formula & system & theory & remark & result \\
\hline
aqueous-phase oxidation of the silicon–germanium bond in Si(GeH3)3-GeH3 (a model cluster for SiGe) using H2O2 as the oxidant along with HCl & one-step oxidation by 1 molar preassociated etchant with 3 added explicit waters & ωB97M-V/SMD//B3LYP-D4 & this method missed its lab check; probably too high, as this functional overestimates saddles with a long O-O bond & Gibbs energy of the transition state relative to the separated reactants (Si-O forms, Ge-O forms, Si-Ge breaks, O-O breaks and 2 H transfers, 25 °C) 151.3 kJ/mol \\
the aqueous oxidation of the Si-H bond of Si(GeH3)(SiH3)2-H (a cluster model of SiGe) by peracetic acid & 3 further explicit waters, etchant at 1 mol/L, one-step oxidation & LC-ωPBE-D3(BJ)/SMD//B3LYP-D4 & this method missed its lab check & Gibbs energy of the transition state relative to the separated reactants (Si-O forms, H-O forms, Si-H breaks, O-O breaks and H transfer, 25 °C) 162.6 kJ/mol \\